First-principles data

1. Si-for-Ti substitution in a monoclinic HfO2(010) stack with TiN(001) electrodes on both sides, in the electrode's outer plane at interface 1, at a site bonded to 5 N + 1 O, 9.4×10¹³ per cm²: HSE06 (remark: one site in one model; only its sign was checked against measurements) shift of the electron barrier (positive if the effective work function rises) -0.10 eV
2. interstitial O in a stack of amorphous ZrO2 between Pt(111) electrodes, 1.1 Å from the electrode's outer plane at interface 1, 9.9×10¹³ per cm²: LAK (remark: one site in one model; run without spin; only its sign was checked against measurements) shift of the electron barrier (positive if the effective work function rises) -0.01 eV
3. O vacancy in Pt(111)/m-HfO2(010)/Pt(111), 2.1 Å from the electrode's outer plane at interface 2, at a site bonded to 3 Hf + 1 Pt, 9.4×10¹³ per cm²: r2SCAN (remark: one site in one model; only its sign was checked against measurements) shift of the electron barrier (positive if the effective work function rises) -0.33 eV
4. N_O substitution in the W(110)/amorphous Al2O3/W(110) sandwich containing 6.2 extra O per nm², 1.2 Å from the electrode's outer plane at interface 1, at a site bonded to 1 Al + 3 W, 8.8×10¹³ per cm²: r2SCAN (remark: one site in one model; only its sign was checked against measurements) shift of the electron barrier (positive if the effective work function rises) 0.10 eV
5. O on N's site in a stack of monoclinic ZrO2(010) between TiN(001) electrodes with 5.5 more O per nm², 4.3 Å inside the electrode from interface 1, at a site bonded to 6 Ti, 9.2×10¹³ per cm²: PBEsol (remark: one site in one model; only its sign was checked against measurements) shift of the electron barrier (positive if the effective work function rises) -0.02 eV
6. C replacing O in the TiN(001) / a-Al2O3 / TiN(001) stack, 2.1 Å from the electrode's outer plane at interface 1, at a site bonded to 3 Al + 1 Ti, 8.6×10¹³ per cm²: LAK (remark: one site in one model; includes a wider rearrangement of the stack; only its sign was checked against measurements) shift of the electron barrier (positive if the effective work function rises) 0.34 eV
7. La substituting for Si in a stack of amorphous SiO2 sandwiched between TaN(001) electrodes, with 4.0 nm⁻² of excess O, 3.7 Å from the electrode's outer plane at interface 1, in the amorphous SiO2, at a site bonded to 4 O, 8.0×10¹³ per cm²: r2SCAN (remark: one site in one model; includes another atom's leaving its site; only its sign was checked against measurements) shift of the electron barrier (positive if the effective work function rises) -0.67 eV
8. Mg-substituted Al site in an a-Al2O3 stack with Mo(110) electrodes on both sides and 6.2 more O per square nanometre, 2.5 Å from the electrode's outer plane at interface 1, at a site bonded to 5 O, 8.9×10¹³ per cm²: PBEsol (remark: one site in one model; only its sign was checked against measurements) shift of the electron barrier (positive if the effective work function rises) 0.30 eV
9. Ti vacancy in a stack of amorphous SiO2 between TiN(001) electrodes with 1.7 more O per nm², in the electrode's outer plane at interface 1, at a site bonded to 5 N, 8.6×10¹³ per cm²: HSE06 (remark: one site in one model; only its sign was checked against measurements) shift of the electron barrier (positive if the effective work function rises) 0.07 eV
10. W on Hf's site in a stack of orthorhombic Hf0.5Zr0.5O2 between W(001) electrodes, 1.7 Å from the electrode's outer plane at interface 1, at a site bonded to 6 O, 7.5×10¹³ per cm²: r2SCAN (remark: one site in one model; the defect moves or rebonds away from this site; includes another atom's leaving its site; another form of the defect shifts it differently; only its sign was checked against measurements) shift of the electron barrier (positive if the effective work function rises) 0.28 eV
11. C_O substitution in the TaN(001)/amorphous HfO2/TaN(001) sandwich containing 4.8 extra O per nm², 2.0 Å from the electrode's outer plane at interface 1, at a site bonded to 2 Hf + 1 Ta, 8.0×10¹³ per cm²: PBEsol (remark: one site in one model; only its sign was checked against measurements) shift of the electron barrier (positive if the effective work function rises) 0.08 eV
12. Ru vacancy in a stack of amorphous HfO2 between Ru(0001) electrodes, 4.2 Å inside the electrode from interface 1, at a site bonded to 12 Ru, 10.5×10¹³ per cm²: r2SCAN (remark: one site in one model; only its sign was checked against measurements) shift of the electron barrier (positive if the effective work function rises) -0.03 eV
13. TiN(001)/a-Ta2O5/TiN(001) stack with an interstitial O, 1.9 Å from the electrode's outer plane at interface 2, 8.6×10¹³ per cm²: PBEsol (remark: one site in one model; the oxide holds a little charge at the Fermi level; only its sign was checked against measurements) shift of the electron barrier (positive if the effective work function rises) 0.04 eV
14. interstitial N in a stack of monoclinic HfO2(010) between W(110) electrodes with 5.6 more O per nm², 1.7 Å from the electrode's outer plane at interface 1, 9.4×10¹³ per cm²: r2SCAN (remark: one site in one model; the defect moves or rebonds away from this site; only its sign was checked against measurements) shift of the electron barrier (positive if the effective work function rises) 0.10 eV
15. interstitial O in a stack of monoclinic HfO2(010) between Mo(110) electrodes with 5.6 more O per nm², 1.3 Å from the electrode's outer plane at interface 1, 9.4×10¹³ per cm²: r2SCAN (remark: one site in one model; only its sign was checked against measurements) shift of the electron barrier (positive if the effective work function rises) 0.05 eV
16. Al on Ti's site in a stack of orthorhombic Hf0.5Zr0.5O2 between TiN(111) electrodes with 5.6 more O per nm², in the electrode's outer plane at interface 1, at a site bonded to 3 N + 3 O, 6.3×10¹³ per cm²: PBEsol (remark: one site in one model; the oxide holds a little charge at the Fermi level; only its sign was checked against measurements) shift of the electron barrier (positive if the effective work function rises) -0.02 eV
17. La on Hf's site in a stack of amorphous HfO2 and amorphous SiO2 between TiN(001) electrodes with 1.7 more O per nm², 2.9 Å from the electrode's outer plane at interface 1 (with the amorphous HfO2), at a site bonded to 1 N + 6 O, 8.6×10¹³ per cm²: LAK (remark: one site in one model; includes a wider rearrangement of the stack; only its sign was checked against measurements) shift of the electron barrier (positive if the effective work function rises) -0.07 eV
18. N on C's site in a stack of monoclinic HfO2(001) between Ti3AlC(001) electrodes, 2.1 Å inside the electrode from interface 1, at a site bonded to 6 Ti, 7.5×10¹³ per cm²: LAK (remark: one site in one model; only its sign was checked against measurements) shift of the electron barrier (positive if the effective work function rises) 0.03 eV
19. O_i in an Ru(0001)/a-Al2O3/Ru(0001) stack, 1.4 Å from the electrode's outer plane at interface 2, 10.5×10¹³ per cm²: r2SCAN (remark: one site in one model; only its sign was checked against measurements) shift of the electron barrier (positive if the effective work function rises) -0.06 eV
20. N vacancy in an a-Al2O3 stack contacted on both sides by TaN(001) electrodes, in the electrode's outer plane at interface 1, at a site bonded to 1 Al + 5 Ta, 8.0×10¹³ per cm²: r2SCAN (remark: one site in one model; includes a wider rearrangement of the stack; another form of the defect shifts it differently; only its sign was checked against measurements) shift of the electron barrier (positive if the effective work function rises) 0.02 eV